[DFT-r2SCAN] Pt4NaNi11 (Amm2, No. 38), two solute atoms near each other: shortest distance between the two Na atoms = 2.483 Å